Calculated properties

amorphous 2:1:3 indium-gallium-zinc oxide, Zn atom (bonded to 4 O; 3.72 Å from the defect) at interstitial H (charge +1; as a hydroxyl; nearest metals Zn at 2.2 Å, Zn at 2.4 Å, Zn at 2.4 Å, Zn at 2.5 Å and Zn at 3.2 Å)
functional: HSE06 on r2SCAN geometries
remark: such values missed their lab check; a learned potential made the glass; includes a lasting rearrangement of the glass
nuclear quadrupole coupling constant C_Q of ⁶⁷Zn: 22.6 MHz

the gas-phase dissociative electron attachment e⁻ + GeF(hmds) → GeF⁻ + hmds, hmds: bis(trimethylsilyl)amido
functional: B2GP-PLYP-D3(BJ)//ωB97X-D3(BJ)
remark: not checked against measurements
thermochemical onset at 0 K: 3.29 eV

monoclinic ZrO2 in P2_1/c, Sc-vacancy pair (Sc(Zr)–V(O)), charge 0, spin 1/2, on the O site with 3 Zr at a mean 2.09 Å, about C1 symmetry, nucleus: Sc with 6 O at 2.06 to 2.22 Å, part of the defect, 4.16 Å from the atom with the most spin
functional: DD-PBE0 on HSE06 geometries
remark: not checked against measurements
nuclear quadrupole coupling constant of ⁴⁵Sc: -29.0 MHz

bare monoclinic HfO2(-111), ligand transfer O* + TaF5 → O-TaF4* + F*, which hands F to a top Hf atom (originally bonded to 6 O), 1.31 nm² cell
functional: ωB97M-V//r2SCAN+rVV10
remark: not checked against measurements
adsorption energy before reaction (negative if bound): -3.67 eV
reaction energy referenced to the separated reactants: -3.43 eV